Simulation summary

GaZnCo2Pt2Hf2 (#115), +1.5% uniaxial strain along [110] by PBEsol+DMFT → maximum dynamically screened moment of a d shell in the paramagnetic state 0.899 Bohr magnetons, max. instantaneous d moment 1.558 Bohr magnetons, quasiparticle mass enhancement 2.746
AgAu8 (#139) by MGGAC → mean density of states in a window of roughly ±0.2 eV centred on E_F 0.249 states/eV per atom